First-principles data

self-trapped holes (a peroxide at charge +2) in amorphous In-Ga-Zn oxide (In:Ga:Zn = 2:1:2), on atoms within a few Å of an O site at the top of the valence band, originally bonded to Zn at 1.91 Å, Zn at 1.95 Å, In at 2.04 Å, Zn at 2.22 Å, Fermi level at the conduction band minimum, against the perfect film / r²SCAN (remark: a learned potential made the glass; not checked against measurements, and a related check on crystals missed; one site in one model; the holes would rather be in the valence band) / formation energy at charge +2 2.73 eV